We ran r2SCAN on the interface between hcp Re(0001) and bcc Mo(110) (bottom-to-top order, 15:14 surface-cell match, maximum strain 0.7%, 11° twist between close-packed rows of successive crystals) (remark: an idealized interface) and found that its net sheet charge density of the lower Re (Bader partitioning) is -2.3 e/nm² and its net Bader charge of the upper Mo normalised to interface area is 2.3 e/nm².